formula & symmetry & theory & remark & formation energy [eV per atom] \\
\hline
CuLaRhZn & R3m & MS-PBEl & doubtful: it includes the strain energy of another functional's geometry & -0.4 \\
AgScY₂ & P4/mmm & HSE & doubtful: it includes the strain energy of another functional's geometry & -0.1 \\